{"formula": "grain boundary diffusion of Pd along the Σ5 (310)[001] symmetric tilt grain boundary in fcc Au", "xc": "DFT-r2SCAN", "remark": "this method missed its lab check", "migration barrier of the pair of substitutional Pd and a vacancy on Au sites (along [001]) [eV]": 0.75, "migration barrier of the pair of substitutional Pd and a vacancy on Au sites (along [1-30]) [eV]": 0.78}